Simulation summary

abstraction W(CH3)6(g) + NH2(g) → W(CH2)(CH3)5(g) + NH3(g) by ωB97M-V//ωB97X-D3(BJ) -> Eckart tunnelling factor κ at 100 °C for the highest TS 5.4, Eckart tunnelling factor κ at 200 °C for the highest TS 2.9, Eckart tunnelling factor κ at 300 °C for the highest TS 2.1, Eckart tunnelling factor κ at 400 °C for the highest TS 1.7
amorphous SiO2 with 4.1 F per nm², ligand transfer F* + HBr → Br* + HF, which hands Br to a top Si atom (originally bonded to 3 O and 1 F), 1.45 nm² cell by transition-state theory on ωB97M-V//r2SCAN+rVV10 with a CCSD(T) cluster correction (remark: r2SCAN+rVV10 missed its lab check on barriers; one patch of a glass that a learned potential made; the surface is metastable, as it has a lower form) -> base-10 logarithm of the forward rate per unoccupied site in s⁻¹, from the gas at 1 Torr, 150 °C -20.2, base-10 logarithm of the forward rate per unoccupied site in s⁻¹, from the gas at 1 Torr, 250 °C -15.8, base-10 logarithm of the forward rate per unoccupied site in s⁻¹, from the gas at 1 Torr, 350 °C -12.9, base-10 logarithm of the forward rate constant in s⁻¹ at 150 °C, with the adsorbed state as the initial state -14.8, base-10 logarithm of the forward rate constant in s⁻¹ at 250 °C, with the adsorbed state as the initial state -9.8, base-10 logarithm of the forward rate constant in s⁻¹ at 350 °C, with the adsorbed state as the initial state -6.4
Al4Sb3As [P-43m], palladium interstitial defect, atomically ordered alloy by DD-RSH-CAM (remark: a lower state may be missing; unreliable, as a larger cell changes the relaxation energy greatly; this method missed its lab check on levels) -> relaxation energy for electron capture in charge state +1 0.16 eV
amorphous SiO2 with an amorphous HfO2 overlayer, added F atom (bonded to 2 Hf at 2.13 to 2.17 Å with an angle of 101°; 1.2 Å into the amorphous HfO2 from the interface) at an O vacancy with added F (charge +1; 1.2 Å into the amorphous HfO2 from the interface) in a stack by HSE06 (remark: one small model of the interface; includes a wider rearrangement of the stack) -> ground-state IAO charge of F -0.51 e
wurtzite aluminum nitride, oxygen-magnesium pair (O_N–Mg_Al), charge +1, spin 1/2, about Cs symmetry, nucleus: Mg with 3 N at 1.98 to 2.21 Å and 1 O at 2.02 Å, part of the defect, 2.21 Å from the atom with the most spin by PBEsol on HSE06 geometries -> ∫(ρ↑ − ρ↓) dV over the atom's Voronoi cell 0.019 electrons
In-Ga-Zn oxide (amorphous, 2:3:1 metal atomic ratio), Ga atom (neighbours O at 1.88, 1.92, 1.94 and 2.00 Å; H at 1.61 Å; nearest metal Ga at 2.99 Å; 1.61 Å from the defect) at an O vacancy holding one H (charge -1; as H on metal; the missing O was bonded to 1 In, 2 Ga and 1 Zn; nearest metals In at 1.6 Å, Ga at 2.0 Å, Ga at 2.1 Å, Zn at 2.7 Å and Ga at 3.5 Å) by r2SCAN (remark: not checked against measurements; a learned potential made the glass; it may ionize in a larger cell; metals trap two of the electrons, and in HSE06 such forms are almost never as stable as charge +1; without the cell's charged background, about 0.2 eV higher per unit of positive charge; with the core hole its sign may differ) -> Ga 1s BE shift (initial state only) vs. mean Ga BE of the defect-free film -0.12 eV, change in the atom's initial-state Ga 1s binding energy on introducing the defect -0.36 eV
a free-standing (001) film of 6 cation layers cut from polar orthorhombic (Pca21) ZrO2, polar axis c, with 2 H2O taken up on each face per 27 Å² cell, faces named by its polarization as cut by LDA on r2SCAN+rVV10 geometries (remark: the same calculation in r2SCAN+rVV10 missed its lab check; the film left that phase as it relaxed, and what it became depends on the search; rough, as the bare film leaves this phase) -> total-energy change on adsorption per H2O added to the pristine slab (negative if stabilizing) -1.912 eV
product complex of the gas-phase reaction Ru(dmpd)2 + SiH(NH2)3 → RuH(dmpd) + Si(NH2)3(CH(C(CH2)(CH3))2), singlet; second reactant: a molecular model of a hydride on nitride; surface modeled: silicon nitride; dmpd: 2,4-dimethylpentadienyl by r2SCAN-D4//ωB97X-D3(BJ) (remark: not checked against measurements) -> enthalpy minus the summed enthalpies of the isolated reactants, all at 298 K -3.9 kJ/mol
elementary step HCOOH* → COOH* + H* on the Ru(0001) surface precovered by 1.9 chd nm⁻², 1.59 nm² cell, chd: 1,3-cyclohexadiene by optB88-vdW//rev-vdW-DF2 (remark: the same calculation in rev-vdW-DF2 missed its lab check on clean surfaces' barriers) -> barrier height from the adsorbed reactant to the transition state 0.37 eV, reverse E_a relative to isolated adsorbed products 0.93 eV
C2* decomposition to 2 C* over Mo5Si3(110) with Si termination by harmonic transition-state theory on RPBE//rev-vdW-DF2 -> log10 of the forward rate coefficient in s⁻¹ at 200 °C -6.1, log10 of the forward rate coefficient in s⁻¹ at 300 °C -2.8, log10 of the forward rate coefficient in s⁻¹ at 400 °C -0.5, log10 of the reverse rate coefficient in s⁻¹ per surface site at 300 °C, for unit coverages of the reacting species -1.7
shorted FeCAP made of (001)-oriented Pca21 ZrO2 and (111)-oriented, titanium-terminated TiN electrodes, 8 cation planes thick, rock-salt TiN strained to fit the film, abrupt single-domain model, polarization counted from cubic fluorite, with 1/2 O added and 1/2 H added for each outermost cation at its top interface, polarized toward the top interface by PBEsol on r2SCAN+rVV10 geometries (remark: not checked against measurements) -> electric field across the film thickness (negative when opposing the polarisation) -0.7 MV/cm
zinc blende gallium arsenide, sulfur-gallium pair (S_As–Ga_As), charge 0, spin 1/2, about C1 symmetry, nucleus: Ga with 3 As at 2.44 to 2.48 Å and 1 Ga at 2.52 Å, 2.52 Å from the atom with the most spin by PBEsol on HSE06 geometries (remark: sensitive to the k-mesh) -> ∫(ρ↑ − ρ↓) dV over the atom's Voronoi cell 0.154 electrons
amorphous indium zinc oxide with an atomic In:Zn ratio of 1:3, O atom (bonded to 2 In and 2 Zn; 3.74 Å from the defect) at interstitial H (charge -1; as H on metal; nearest metals Zn at 1.6 Å, Zn at 1.7 Å, Zn at 2.0 Å, Zn at 2.6 Å and Zn at 3.4 Å) by HSE06 on r2SCAN geometries (remark: such values missed their lab check; a learned potential made the glass; usually not the lowest form at this charge) -> oxygen-17 quadrupolar coupling C_Q 2.10 MHz
α-gallium nitride, lithium-germanium pair (Li_Ga–Ge_Ga), charge 0, spin 1/2, about Cs symmetry, nucleus: Li with 3 N at 1.95 to 2.01 Å, part of the defect, 2.43 Å from the atom with the most spin by HSE06 -> p-orbital spin population in the atom's PAW sphere 0.002 electrons
otherwise clean Si(001)-2×1 with rebonded SB steps, reaction CH3* + H* → CH4(g) (recombinative desorption) at the two atoms of the upper terrace's last dimer (Si-CH3 and Si-H), 4.73 nm² cell by RPBE//r2SCAN+rVV10 (remark: r2SCAN+rVV10 missed its lab check on barriers; its electronic state is in doubt; the steps were kept buckled, though a level form with spins is lower in some methods) -> reverse activation barrier measured from the adsorbed final state 1.19 eV
1T-HfS2 [P-3m1], interstitial Au by HSE06 (remark: a lower state may be missing; spin-orbit coupling matters here, and is left out; less sure for a partly filled d or f shell; a charge may not be stable; this method missed its lab check) -> (2+/1+) charge transition level above the VBM 0.45 eV, (2+/1+) charge transition level below the CBM 1.41 eV
reaction Pt(acac)2(g) + 3/4 CH3CH(CH3)OH(g) → Pt(s) + 7/4 Hacac(g) + 3/4 CH3C(CH3)O(g) + 3/8 C2H4(g) + 1/2 CO(g), Hacac: acetylacetone (enol), acac: acetylacetonate by ωB97M(2) with measured sublimation enthalpies (remark: the same calculation in ωB97M-V missed its lab check) -> ΔH(298 K) of reaction -0.46 eV
baddeleyite-type hafnia, fluorine-titanium pair (F_i–Ti_Hf), charge -2, spin 1/2, about C1 symmetry, nucleus: O with 1 Ti at 1.99 Å and 2 Hf at 2.01 to 2.02 Å, 1.99 Å from the atom with the most spin by HSE06 -> ¹⁷O principal hyperfine coupling constant (smallest in magnitude) 0.55 MHz, oxygen-17 hyperfine interaction tensor eigenvalue with the middle absolute value 6.30 MHz, ¹⁷O HFC principal value A_ii (greatest in magnitude) 7.62 MHz, A_iso^core(¹⁷O) 0.06 MHz
product complex formed when WBr5 is protonolyzed by HN(CH3)2 in the gas phase to W(N(CH3)2)Br4 and HBr, total electron spin 1/2 by ωB97X-D3(BJ) -> H–Br distance (bond formed in the reaction) 1.43 Å, MBO of the H–Br bond that forms in the reaction 0.93
CuAu-I ordered InGaAs2, silicon-beryllium pair (Si_In–Be_Ga), In and Ga in alternate (001) planes (the real alloy is mostly random), charge 0, atom: As with 1 Si at 2.40 Å, 1 Be at 2.41 Å, 1 Ga at 2.53 Å and 1 In at 2.65 Å, 2.4 Å from the defect by r2SCAN -> As Bader charge q (ground state) -0.93 e, Bader charge difference Δq of As (defective minus pristine crystal) -0.24 e
crystalline Si3Ge (P-4m2) with 3.8×10²⁰ cm⁻³ of Te impurities at 3.12% Ge-site occupancy, ordered alloy phase, periodic dopants in the neutral charge state, undoped r2SCAN lattice vectors, spin-orbit effects omitted by HSE06 on r2SCAN geometries (remark: not checked against measurements) -> energy of the electron valley a fraction 0.33 from Γ toward Z, referenced to the CBM, undoped host 0.180 eV, shift on doping of the conduction valley located 0.33 of the way from Γ to Z relative to the conduction band minimum 0.194 eV
polar orthorhombic (Pca21) ZrO2 with Mg on 6.25% of the cation sites and W on 6.25% of the cation sites, stress-free, one quasi-random Zr28Mg2W2O64 cell, uniform polarization reversal with the polar and spacer layers swapping roles by r2SCAN+rVV10 (remark: not checked against measurements) -> ΔE between final and initial polarization states, E_final − E_initial, with dopants kept on their original sites 4.6 meV per formula unit, half the switched polarization along c 52.5 μC cm⁻²
Cu2Al3 [P-3m1], rearranged defect that replaces one Cu with Cl by PBEsol (remark: not checked against measurements) -> formation energy relative to that of off-center Cl on Cu's site -0.09 eV
amorphous Ga2O3 (a-Ga2O3), O atom (of a hydroxyl; neighbours Ga at 1.87 Å (which has 4 O), Ga at 1.98 Å (5 O); H at 0.967 Å; 0.97 Å from the defect) at interstitial H (charge +1; as a hydroxyl; nearest metals Ga at 2.4 Å, Ga at 2.4 Å, Ga at 2.8 Å, Ga at 3.0 Å and Ga at 3.3 Å) by LAK ΔSCF on r2SCAN geometries (remark: a learned potential made the glass; without the cell's charged background, about 0.2 eV higher per unit of positive charge) -> core-electron binding energy shift ΔCEBE of O 1s from the O mean in the defect-free film 1.88 eV
zinc blende ZnS, copper interstitial defect, best-case growth conditions for incorporation, μ_Cu = 0 eV with the elemental standard state as zero by r2SCAN with HSE06 band edges (remark: a lower state may be missing; not checked against measurements) -> E_f(q = +1, E_F = E_VBM) -0.17 eV, E_f(q = -1, E_F = E_VBM) 6.47 eV, formation energy with the Fermi level at midgap 1.52 eV
In-Ga-Zn oxide (amorphous, 1:4:1 metal atomic ratio), O atom (of a hydroxyl; neighbours Zn at 1.91 Å (which has 4 O), In at 2.18 Å (6 O); H at 0.973 Å; 0.97 Å from the defect) at interstitial H (charge +1; as a hydroxyl; nearest metals Zn at 2.4 Å, Ga at 2.6 Å, In at 2.7 Å, Ga at 2.9 Å and Ga at 3.3 Å) by r2SCAN (remark: such values missed their lab check; a learned potential made the glass) -> oxygen-17 quadrupolar coupling C_Q -6.19 MHz, quadrupolar asymmetry parameter η_Q 0.74
gaseous TaH2F3, name: trifluorodihydridotantalum by binary-encounter-Bethe (BEB) theory on G0W0 levels//ωB97X-D3(BJ) (remark: not checked against measurements) -> total electron ionization cross section at 12 eV 0.00211 Å², total electron ionization cross section at 15 eV 0.377 Å², total electron ionization cross section at 20 eV 1.88 Å², total electron ionization cross section at 30 eV 4.54 Å², total electron ionization cross section at 50 eV 7.03 Å², total electron ionization cross section at 70 eV 8.01 Å²
surface reaction SiH3N(CH3)2* → SiH2N(CH3)2* + H* on CsCl-type RuSi (110), Ru/Si-terminated, carrying 12.3 F per nm² beforehand, cell cross-section 0.97 nm^2 by harmonic transition-state theory on rev-vdW-DF2 (remark: this method missed its lab check on clean surfaces' barriers; the surface itself rearranges; the layer rearranges into a lower form than its reference; an adsorbed state may be short-lived; it may split as it lands; the layer has a lower arrangement that the search missed; counts from the reactant's rearranged layer; may include a further rebuilding of the surface; may be too fast, as any rise to the separated fragments isn't counted) -> log10 of the forward rate coefficient in s⁻¹ at 200 °C 8.3, log10 of the forward rate coefficient in s⁻¹ at 300 °C 9.2, log10 of the forward rate coefficient in s⁻¹ at 400 °C 9.8
TaC (tantalum carbide) [Fm-3m], osmium incorporated on the carbon sublattice by PBEsol on r2SCAN geometries (remark: not checked against measurements) -> defect formation energy of dissolved Os, carbon chemical potential from diamond, Os from its bulk 6.87 eV
perovskite superlattice with CaTiO3 and CaZrO3 layered parallel to the (110) plane, 1/1 cation-plane stacking, stress-free, P21/c, pseudocubic a ≤ b by PBEsol (remark: the same calculation in PBEsol on the r2SCAN+rVV10 structure missed its lab check) -> a-axis high-frequency permittivity ε_∞ 5.20, clamped-ion permittivity along the b axis 5.14, optical dielectric constant along the c axis 4.84
reaction MoO2(acac)2* → MoO2(acac)* + acac* on Mo(321) precovered with 1.2 acac per nm², 1.67 nm² cell, acac: acetylacetonate by harmonic transition-state theory on rev-vdW-DF2 (remark: this method missed its lab check on clean surfaces' barriers; the barrier may be far too high, as the path may not begin at the reactant's lowest pose; DFT didn't follow the whole path; may be too fast, as any rise to the separated fragments isn't counted) -> log10 of the forward rate coefficient in s⁻¹ at 200 °C 2.9, log10 of the forward rate coefficient in s⁻¹ at 300 °C 4.6, log10 of the forward rate coefficient in s⁻¹ at 400 °C 5.8, log10 of the reactive sticking probability at 300 °C, assuming no blocking by the layer 0.0
R3m-phase InGaZnO4 doped on the Zn site at Sb/(Sb + Zn) = 25 at.% (3.1×10²¹ Sb atoms/cm³), crystal with distinct Ga and Zn layers, neutral supercell doping, frozen undoped r2SCAN lattice, site point group 1, scalar-relativistic (no SOC) by HSE06 on r2SCAN geometries (remark: not checked against measurements; the host is distorted throughout the cell; another form is close in energy, and other methods may prefer it; one dopant per cell can't show mixed charge states) -> free-electron-to-donor ratio n/N_D 1